First-principles data

When In<sub>2</sub>SeS in P3m1 is calculated with PBE+D3(BJ) (remark: without LO-TO splitting), the highest optical phonon frequency at Γ is 273 cm⁻¹. We ran HSE06@PBE on Al<sub>2</sub>Ga<sub>3</sub>InN<sub>6</sub> in Cm (+2% biaxial strain in the (001) plane) and found that its computed minimum vertical band gap is 2.760 eV.